{"compound": "CH3NH2* → CH2NH2* + H* step on a η2-CuAl(001) slab with Al/Cu termination, Miller indices referred to axes b < c < a", "method": "harmonic transition-state theory on rev-vdW-DF2", "remark": "this method missed its lab check on barriers", "decadic logarithm of the forward rate coefficient in s⁻¹ at 200 °C": -2.1, "decadic logarithm of the forward rate coefficient in s⁻¹ at 300 °C": 0.3, "decadic logarithm of the forward rate coefficient in s⁻¹ at 400 °C": 2.1, "log10(k_rev/s⁻¹) at 300 °C, per site at unit coverages": -0.5, "log10 of the fraction of gas-phase collisions with the surface that lead to reaction at 300 °C": -5.0}
{"compound": "Si substituting for Ta at the (10-12) twin boundary in WC-type TaN", "system": "one solute atom per 0.69 nm²", "method": "RPBE", "remark": "not checked against measurements", "Rice-Wang embrittlement energy per solute atom, signed negative for embrittlers and positive for cohesion enhancers, solute not redistributed after cleavage [eV]": -0.70}
{"compound": "the reaction Ti(N(CH3)2)2Cl2* → Ti(CH3NCH2)(N(CH3)2)Cl2* + H* on Si/Ti-terminated Ti5Si3(0001)", "method": "optB88-vdW//rev-vdW-DF2", "remark": "this method puts whole depositions too far uphill; the program warned about an electronic state", "energy of reaction with all species adsorbed separately [eV]": -1.10}
{"compound": "Si(100)-(2×1) surface with one NH2 and one H per dimer (all NH2 on the same side of the dimer row)", "system": "etch step (*Si)2(*SiH)Si(NH2) + HF(g) + HF(g) → (*Si)(*SiH)SiF(NH2) + *SiH + HF(g) (HF breaking the Si-Si back bond, with a second HF as the proton's relay), computational cell spanning 1.18 nm² in the surface plane", "method": "transition-state theory on HSE06-D3(BJ)//r2SCAN+rVV10 with a ωB97M-V cluster correction", "remark": "r2SCAN+rVV10 missed its lab check on barriers; a higher saddle may lie on the way; a lower path may exist; the relay never takes the proton", "log10 k (k in s⁻¹, reaction from the adsorbed state, 25 °C)": -22.6, "log10 k (k in s⁻¹, reaction from the adsorbed state, 250 °C)": -6.8, "log10 k (k in s⁻¹, reaction from the adsorbed state, 600 °C)": 1.7}
{"compound": "OH adsorbed on Mo(321) precovered with 7.2 Cl per nm²", "system": "1.11 nm² cell", "method": "optB88-vdW//rev-vdW-DF2", "remark": "the same calculation in rev-vdW-DF2 missed its lab check on clean surfaces", "reaction energy of formation from gaseous H2O and gaseous H2 [eV]": -1.43, "change in adsorption energy relative to the clean surface (positive = weaker binding) [eV]": 0.43}
{"compound": "inverse spinel Zn2SnO4", "space_group": "#91", "system": "Pd dopant on a Zn site, substitutional site 4a, coordination number 6 with O ligands, mean bond length at the site 2.13 Å", "method": "r2SCAN with HSE06 band edges", "zero-phonon line energy E_ZPL for capture of a hole by the defect with charge +1 [eV]": 1.82, "reorganisation energy λ for hole capture by a centre of charge +1 [eV]": 1.00, "avg. phonon energy (h⁺ capture at q = +1) [meV]": 47, "lower bound to the Huang-Rhys S factor for hole capture at a centre in charge state +1": 21.4, "classical activation energy for non-radiative capture of a hole by the defect with charge +1 [eV]": 0.16, "emission FWHM at room temperature for hole capture in charge state +1 [eV]": 0.60}
{"compound": "ZrSiO4", "space_group": "I41/amd", "system": "vacancy of Zr, net spin 1 μB at charge -1 and 0 μB at charge -2", "method": "DD-r2SCAN", "remark": "one charge is never the lowest (negative U)", "(−/2−) level relative to the valence band maximum [eV]": 2.25, "(−/2−) level's depth below the conduction band minimum [eV]": 5.43}
{"compound": "the reaction SiIOC(CH3)(CHC(CH3)(O))* → acac* + SiI* on Ni/Si-terminated NiSi(010) (axes b < a < c)", "system": "acac: acetylacetonate", "method": "optB88-vdW//rev-vdW-DF2", "remark": "not checked against measurements", "energy of reaction with all species adsorbed separately [eV]": -0.29}
{"compound": "B1 PbSe", "system": "Ir dopant on a Pb site, growth conditions chosen to minimise the dopant's formation energy, chemical potentials of 0 eV (Ir) and -0.71 eV (Pb) referenced to the elements", "method": "r2SCAN+rVV10 with HSE06 band edges + a hydrogenic model with r2SCAN's band mass", "remark": "not checked against measurements", "formation energy in the 0 charge state with the Fermi level at the valence band maximum [eV]": 2.29}
{"compound": "V_Ga near the Al2SiO5/(0001)-oriented GaN interface", "system": "3.5 Å from the Al2SiO5/Ga-face GaN(0001) interface (interface 1), on the GaN side", "method": "r2SCAN meta-GGA", "remark": "one site in one model; a metastable level in HSE06; includes a wider rearrangement of the stack; the same calculation in HSE06 missed its lab check", "thermodynamic charge-state transition energy (+1/0) from the valence band top of GaN [eV]": 1.28}
{"compound": "reaction Rh(acac)(cod)* → Rh(acac)* + cod* on Rh(111) precovered with 1.3 acac per nm²", "system": "1.57 nm² cell, acac: acetylacetonate, cod: 1,5-cyclooctadiene", "method": "harmonic transition-state theory on optB88-vdW//rev-vdW-DF2", "remark": "the same calculation in rev-vdW-DF2 missed its lab check on clean surfaces' barriers; may be too fast, as any rise to the separated fragments isn't counted", "decadic logarithm of the forward rate coefficient in s⁻¹ at 200 °C": -8.5, "decadic logarithm of the forward rate coefficient in s⁻¹ at 300 °C": -4.4, "decadic logarithm of the forward rate coefficient in s⁻¹ at 400 °C": -1.6, "log10 of the unblocked reaction probability per gas-surface encounter at 300 °C (no blocking by the layer)": -2.6}
{"compound": "one V atom on a free-standing octahedral (1T) PtS2 monolayer missing one S atom from the upper face and a nearest S atom from the lower face", "method": "rev-vdW-DF2 on r2SCAN+rVV10 geometries", "remark": "not checked against measurements; may not be converged; the empty opening is metastable; a trap on the path costs more to leave", "barrier to cross the sheet from its landing position [eV]": 0.51}